Computed values

Q: What does MS1 give for MoTiSe4 [C2/m] (remark: doubtful: it includes the strain energy of another functional's geometry)?
A: The formation energy per atom is -0.75 eV/atom.